- Sm₂Rh₃Ge (space group R3̄m, no. 166): DFT (r2SCAN) modulus of rigidity (G) 50 GPa, Young's modulus (Y) 135 GPa
- Na₂MgGeO₄ (space group Pc, no. 7): DFT (r2SCAN) modulus of rigidity (G) 33 GPa, Young's modulus (Y) 86 GPa
- AgCr(SO₄)₂ (space group C2/m, no. 12): r2SCAN+U modulus of rigidity (G) 28 GPa, Young's modulus (Y) 71 GPa
- TaSbO₅ (space group C2/c, no. 15): r2SCAN+rVV10 modulus of rigidity (G) 116 GPa, Young's modulus (Y) 298 GPa
- LaGaTe₂ (space group R3̄m, no. 166): DFT (r2SCAN) modulus of rigidity (G) 19 GPa, Young's modulus (Y) 47 GPa
- NaVO₂ (space group R3̄m, no. 166): DFT (r2SCAN) modulus of rigidity (G) 85 GPa, Young's modulus (Y) 208 GPa
- Zr₄Cu₃ (space group I4/mmm, no. 139): DFT (r2SCAN) modulus of rigidity (G) 46 GPa, Young's modulus (Y) 123 GPa
- Rh₇Ge (space group Cmmm, no. 65): DFT (r2SCAN) modulus of rigidity (G) 107 GPa, Young's modulus (Y) 284 GPa
- BaNd₂CuO₅ (space group P4/mbm, no. 127): r2SCAN+U+rVV10 modulus of rigidity (G) 69 GPa, Young's modulus (Y) 178 GPa
- B20 cobalt monosilicide (space group P2₁3, no. 198): DFT (r2SCAN) modulus of rigidity (G) 133 GPa, Young's modulus (Y) 337 GPa
- Sr₅Bi₃O (space group I4/mcm, no. 140): r2SCAN+rVV10 modulus of rigidity (G) 26 GPa, Young's modulus (Y) 62 GPa
- Sc₃Mg₂Pd₃ (space group P4/mmm, no. 123): DFT (r2SCAN) modulus of rigidity (G) 28 GPa, Young's modulus (Y) 75 GPa
- MgGa₂GeN₄ (space group I4̄2m, no. 121): DFT (r2SCAN) modulus of rigidity (G) 101 GPa, Young's modulus (Y) 254 GPa
- Li₅YS₄ (space group C2/m, no. 12): r2SCAN+rVV10 modulus of rigidity (G) 34 GPa, Young's modulus (Y) 84 GPa
- Ca₂V₃O₈ (space group C2/m, no. 12): r2SCAN+U+rVV10 modulus of rigidity (G) 58 GPa, Young's modulus (Y) 152 GPa
- V₄WCr (space group Cmmm, no. 65): DFT (r2SCAN) modulus of rigidity (G) 71 GPa, Young's modulus (Y) 187 GPa